* HfO2/SiO2 on Si(001), added P atom (bonded to 1 O at 1.63 Å and 2 Si at 2.31 Å; 0.4 Å into the Si from the Si/SiO2 interface at the channel's lower face) at a Si dangling bond (backed by two Si and one O) with P in place of the Si (charge 0; 0.4 Å into the Si from the Si/SiO2 interface at the channel's lower face) in a stack: hybrid DFT (HSE06) (remark: one small model of the interface) intrinsic-atomic-orbital (IAO) charge of P (ground state) 0.36 e